* tetragonal lanthanum zinc aluminum germanide La2Zn3AlGe4 in P-4m2, no. 115, Cd substituting for Zn (5-fold site), 8.33% Cd-doped: r²SCAN electronic density of states near the Fermi level (within about 0.4 eV) 0.338 states/eV per atom